First-principles data

| Compound | Space group | Case | Functional | Remark | Result |
|---|---|---|---|---|---|
| ionizing electron–Nb(SH)3 collision in the gas phase that yields the Nb(SH)2 cation, a neutral SH fragment and 2 free electrons | - | - | B2GP-PLYP-D3(BJ)//ωB97X-D3(BJ) | not checked against measurements; the neutral has a lower form | 0 K thermochemical threshold energy 10.80 eV |
| C in place of one Mo atom in the top plane of the Mo(100) surface | - | C relaxes off the site | r2SCAN+rVV10 on rescaled rev-vdW-DF2 geometries | the same calculation in rev-vdW-DF2 missed its lab check on pure metals; metastable, as the impurity lies lower away from the site | ΔE for host + CH4(g) → host with C in place of one Mo + 2 H2(g) + Mo(s) 1.04 eV; ΔE_seg (this site minus the equivalent site at 4.6 Å depth) -3.13 eV |
| elemental silicon | Fd-3m | ordered substitutional alloy with As occupying 1/8 of the Si sites, neutral Si7As cell of symmetry P-43m, in tension along [111], other stresses relaxed | r²SCAN | not checked against measurements; earlier instabilities weren't tested | ideal tensile strength (ITS, first local maximum in true stress) 14.9 GPa; ε_eng at peak tensile stress 22.5 %; relative change in ideal tensile strength (ITS) compared with the undoped material -30.2 % |
| CH3CHO adsorbed on Ru(0001) | - | - | detailed balance with unit sticking on optB88-vdW//rev-vdW-DF2 | the same calculation in rev-vdW-DF2 missed its lab check on binding energies | log10 k_des(200 °C) in s⁻¹ 5.5; log10 k_des(300 °C) in s⁻¹ 7.6; log10 k_des(400 °C) in s⁻¹ 9.1 |
| CdS | P63mc | slip by 1/3[-1-123] on (11-22), between atomic planes 1.34 Å apart | HSE06 on r2SCAN geometries | not checked against measurements | unstable stacking energy, atoms relaxed laterally as well as along the fault normal 857 mJ/m² |
| a-Ta2O5 slab with 4.7 surface OH per nm² | - | reaction HfCp2Me2 → Hf(C5H5)2Me* + Me* (HfCp2Me2 = bis(cyclopentadienyl)dimethylhafnium), 1.27 nm² cell | HSE06-D3(BJ)//r2SCAN+rVV10 | r2SCAN+rVV10 missed its lab check on barriers; one patch of a glass that a learned potential made; the slab has a lower form | reaction barrier from the adsorbed state 0.87 eV; transition-state energy relative to the separated reactants -0.71 eV |
| wolfram | Im-3m | randomly distributed B interstitials, 6.0 per 100 lattice sites | r2SCAN on PBEsol geometries | - | approximate percentage of the projected density of states at EF on W atoms 99 %; approximate percentage of the projected density of states at EF on B atoms 1 % |
| gallium mononitride | - | Ga antisite on the N site (GaN), in its lowest form at each charge | r²SCAN | not checked against measurements | P_min (q = +1, EF at VBM), lowest principal value of the elastic dipole tensor Pij (P > 0 for expansion) 20.8 eV; middle eigenvalue of the elastic dipole tensor, charge state +1, EF at the valence band maximum (positive for lattice expansion) 22.6 eV; largest elastic dipole eigenvalue at charge +1, Fermi energy at the valence-band maximum (positive if the lattice expands) 22.6 eV |
| surface reaction CNH2* → CNH* + H* on the Si-terminated PtSi(011) surface (axes b < a < c) | - | - | rev-vdW-DF2 | - | r(N···H) of the scissile bond in the transition structure 1.38 Å; magnitude of the imaginary vibrational wavenumber at the saddle point, slab kept rigid 1037 cm⁻¹; net Bader charge of the adsorbate at the transition state -0.65 e; ΔZPE‡ (forward) -0.22 eV |
| monoclinic (P21/c) HfO2 with Ba on 3.12% of the cation sites and compensating vacancies on 1.56% of the O sites | - | clamped to the polar phase's (001) plane at +1% biaxial strain, in its own lowest orientation, one quasi-random Hf31BaO63 cell | HSE06 on r2SCAN+rVV10 geometries | not checked against measurements | relative energy (polar Pca2_1 film = 0) -45.0 meV per formula unit |
| TaNF3(ads) → TaNF2(ads) + F(ads) on ε-TaN(10-11) (N termination) | - | - | harmonic transition-state theory on r2SCAN+rVV10//rev-vdW-DF2 | the same calculation in rev-vdW-DF2 missed its lab check on barriers | log10 of the rate constant of the forward reaction in s⁻¹ at 200 °C 6.5; log10 of the rate constant of the forward reaction in s⁻¹ at 300 °C 7.6; log10 of the rate constant of the forward reaction in s⁻¹ at 400 °C 8.4; log10(k_rev/s⁻¹) at 300 °C, per site at unit coverages 3.0 |
| B substituting for Si at the metastable form of the coincidence interface of tetragonal MoSi2(110) with O-terminated α-quartz SiO2(0001) | - | one solute atom per 1.59 nm², matched at 9:7 surface cells, rotated by 19°, SiO2 strained by 4.4% and 4% | PBEsol | the same calculation in r2SCAN missed its lab check; an idealized interface, with no sites tried inside the SiO2; the partner has distorted; the clean interface may be only metastable; a lower, rearranged form isn't counted; the conductor would break within itself first; the fracture surfaces are metastable; the bare oxygen-rich face may have a lower form | Rice-Wang change in work of separation per solute atom, solute on the MoSi2 fracture surface (negative if embrittling) -0.08 eV |
| an isolated pair of neutral Fe and Cu atoms | - | lowest electronic state found, head-on collision, by centre-of-mass energy | scalar-relativistic PBE0 | not checked against measurements | r_min at 1 eV 1.774 Å; r_min at 3 eV 1.642 Å; r_min at 10 eV 1.428 Å; r_min at 30 eV 1.200 Å; r_min at 100 eV 0.947 Å; r_min at 300 eV 0.727 Å |
| bare alpha-Al2O3 (0001) | - | surface Al atom (bonded to 3 O, and to O of the adsorbate; 0.5 Å above the adsorbate-free surface's top heavy atom) beside intact adsorbed hexafluoroacetylacetone (enol), coverage 0.73 per nm² | r2SCAN on r2SCAN+rVV10 geometries | at best metastable, as a reacted form is lower; a bond of the surface opens | ground-state Bader charge of Al 2.48 e; final-state partial charge on Al from Bader analysis, including the charge of the core hole 2.95 e |
| cobalt monosilicide | P213 | (210) facet, outer planes as cut: Co/Si/Si/Co at depths of 0.0/0.1/0.2/0.3 Å | r2SCAN+rVV10//rev-vdW-DF2 | not checked against measurements | surface energy σ 3.12 J/m² |
| amorphous InGaZnO4 (a-InGaZnO4) | - | Ga atom (bonded to 5 O; 3.43 Å from the defect) at interstitial H (charge -1; as a hydroxyl; nearest metals Zn at 2.4 Å, Zn at 2.5 Å, In at 2.6 Å, Zn at 3.0 Å and Ga at 3.4 Å) | LAK on r2SCAN geometries | such values missed their lab check; a learned potential made the glass; metals trap two of the electrons, and in HSE06 such forms are almost never as stable as charge +1; the sign means little, as η is near 1 | NQCC C_Q for Ga-71 9.3 MHz |
| fluorinated monoclinic HfO2(-111), with 18.3 F per nm² | - | surface F atom (bonded to Hf; 0.5 Å below the adsorbate-free surface's top heavy atom) beside intact adsorbed RuO4, coverage 0.76 per nm² | r2SCAN+rVV10 | the surface is metastable, as it has a lower form; a bond of the surface opens | F-Hf bond distance 1.92 Å |
| amorphous silicon oxycarbide with 9% C and no H (modelled as Si42C10O64) | - | reaction Si-O + H2 → Si-H + H-O of one molecule with one Si-O bond, at one 1.68 Å bond picked for a low product, with the attacked Si bonded to 3 O and 1 C, and the leaving O to 2 Si at an angle of 125° to the bond | r2SCAN on r2SCAN+rVV10 geometries | barely checked against measurements; the glass is a bond-switching model; probably about 0.2 eV too low, to judge by coupled cluster on molecules | TS energy (relative to the isolated molecule and bare glass) 1.54 eV; transition-state energy above the molecule's lowest state beside the bond 1.58 eV |
| gaseous [Ga(OSiMe3)3]2 | - | - | PBE0-D3(BJ) | - | shortest Ga-O bond length (center to ligand) 1.768 Å; max. Ga-O bond length (central atom to ligand) 1.912 Å; q(Ga) of the central atom, IAO 1.19 e; QTAIM charge on the central Ga 1.99 e; through-space distance between the two central atoms 2.862 Å |
| atomic C adsorbate on the Si-terminated TiSi(210) slab (bulk lattice parameters b < c < a) | - | - | rev-vdW-DF2 | this method missed its lab check; the surface itself rearranges | formation energy referenced to gas-phase CH4 and H2 2.16 eV |
| reaction HfCl3(NH2)(g) → HfCl3(g) + NH2(g) | - | - | CCSD(T)//ωB97X-D3(BJ) | not checked against measurements | ΔE_diss(0 K) 4.62 eV |
| aqueous cleavage of the Si-F bond of Si(OH)3-F by water (helped by NH4⁺) | - | 3 further explicit waters, etchant at 1 mol/L, associative path | LC-ωPBE-D3(BJ)/SMD//B3LYP-D4 | this method missed its lab check; in ωB97M-V/SMD it lies below a neighboring minimum, so is no barrier from that side | ΔG‡(TS2, H transfer) measured from the separated reactants at 25 °C 44.7 kJ/mol |
| wurtzite-phase AlN in which arsenic occupies 4.17% of the anion positions | - | stress-free, Al48N46As2 cell | r2SCAN+rVV10 | not checked against measurements | lattice parameter a 3.140 Å; c-axis lattice constant 5.027 Å |
| breakdown of CH2NH already adsorbed on Al/Co-terminated CoAl(110) into CH2* and NH* | - | - | RPBE//rev-vdW-DF2 | not checked against measurements | surface reaction energy ΔE, each adsorbate in its own cell -0.06 eV |
| TiN(001)/m-ZrO2(010)/TiN(001) (+5.5 O/nm²) | - | Zr atom (bonded to 7 O at 2.04 to 2.32 Å; 5.4 Å into the monoclinic ZrO2(010) from the electrode's outer plane) in a stack | r²SCAN | one small model of the interface | ground-state Bader charge of Zr 2.68 e |
| the rock-salt ZrN(001) / bcc Mo(110) junction | - | listed from the bottom up, matched at 4:6 surface cells, strained by up to 1.5%, each crystal's close-packed rows turned from the last one's by 11° | LAK + Landauer transport | the same calculation in r2SCAN missed its lab check on sharp joins of pure metals; an idealized interface | area-specific resistance 1.96 fΩ m²; mean electron reflection probability 1 − ⟨T⟩, incident from the bottom ZrN lead 67.2 %; R̄ (incident from top Mo) 68.8 %; G/A (Landauer) 0.3469 ×10¹⁵ S/m² |
| gaseous Ga(OCH3)3 | - | - | ωB97M-V//r2SCAN+rVV10 | only r2SCAN+rVV10 has a lab check's verdict | E_dim per dimer (negative = bound) -2.17 eV |
| acac adsorbed on Al-terminated θ-CuAl2(001) precovered with 10.9 O per nm² | - | 1.46 nm² cell, acac: acetylacetonate | rev-vdW-DF2 | the surface itself rearranges; the layer has a lower arrangement that the search missed; may include a further rebuilding of the surface | d_min(O–Al), adsorbate O to surface Al 1.79 Å; longest carbon-carbon bond length in the adsorbate 1.50 Å; largest C-O bond length inside the adsorbate 1.30 Å |
| one Sr atom on free-standing pristine graphene | - | - | rev-vdW-DF2 on r2SCAN+rVV10 geometries | the same calculation in r2SCAN+rVV10 missed its lab check; may not be converged | binding energy at the most stable site, relative to the free atom (positive = bound) 0.93 eV; transition-state energy for penetration relative to the free atom 11.60 eV |
| gaseous Ti(NMe2)(OH)⁻ | - | doublet, anion of: (dimethylamido)(hydroxo)titanium | r2SCAN-D4//ωB97X-D3(BJ) | - | change in electronic energy from doublet to quartet 0.21 eV |
| amorphous oxide with a metal composition of In:Ga:Zn = 1:3:6 | - | O atom (of those within 4 Å) whose 1s level changes most at an O vacancy holding two H (charge 0) | LAK ΔSCF on r2SCAN geometries | not checked against measurements; a learned potential made the glass; some sites include a lasting rearrangement of the glass | O 1s XPS binding-energy shift from the element's mean in the defect-free film (4-site average) 0.07 eV; Eb(O 1s, lowest of 4 sites) − Eb(O 1s, defect-free film mean) -0.62 eV; Eb(O 1s, highest of 4 sites) − Eb(O 1s, defect-free film mean) 0.65 eV; 1σ spread of the O 1s core-level binding-energy shift over 4 sites 0.54 eV |
| phosphorus-doped oxide (PSG) with 1 P per 8 Si (Si32P4O74 cell) | - | reaction Si-O + HCl → Si-Cl + H-O of one molecule with one Si-O bond, at one 1.63 Å bond picked for a low transition state, with the attacked Si bonded to 4 O, and the leaving O to 2 Si at an angle of 137° to the bond | r2SCAN+rVV10 | this method missed its lab check on reaction energies; the glass is a bond-switching model | product-state energy with the free molecule plus empty glass as the zero of energy (negative = more stable) 0.45 eV |